Simulation summary

At the TM level, Ru4Co3Ir5 in C2 shows a density of states within about 0.4 eV of the Fermi level of 1.095 states/eV per atom, a spin polarisation near the Fermi level of -7.83 % and a largest spin moment on one atom of 1.148 μB.

At the LDA level, Se substituting for Te in La5Co2Te in Fmmm (1 in 4) (remark: doubtful: it includes the strain energy of another functional's geometry) shows a substitution energy of -0.41 eV.

At the r²SCAN+D3(BJ) level, Mg_Ag in a sheet of TcAg2Br6 (substituted fraction x = 1/8) shows a substitution energy of -3.73 eV.

According to HSE06, the (010) surface of Hg2Zn3S4Se in Cm (7.9 Å film) has a surface energy of 0.30 J/m2.